First-principles data

* thallium monosulfide (TlS) in Cmce: r2SCAN+rVV10 density 7.54 g/cm³, energy above competing phases 6 meV/atom, cohesive energy 3.04 eV/atom; vs experiment: TlS (tetragonal, I4/mcm): density = 7.61 g/cm³
* Na4SnO4 in P-421c: DFT (r2SCAN) density 3.70 g/cm³, energy above competing phases 60 meV/atom, cohesive energy 3.78 eV/atom
* Li<sub>7</sub>Si<sub>3</sub> in C2/m: DFT (PBE) density 1.48 g/cm³, energy above competing phases 0 meV/atom, cohesive energy 2.76 eV/atom, states at Fermi level 0.14 per eV per atom
* In<sub>2</sub>Se<sub>2</sub>S in I4<sub>1</sub>/amd: r2SCAN+rVV10 density 5.23 g/cm³, energy above competing phases 21 meV/atom, cohesive energy 3.44 eV/atom